{"formula": "monoclinic In3 P2 Sb1", "sg": "Cm", "xc": "r2SCAN+SOC", "formation energy [eV per atom]": -0.3}
{"formula": "tetragonal N2 Pb1 Sr1", "sg": "I-42d", "xc": "DFT (PBEsol)", "formation energy [eV per atom]": 0.0}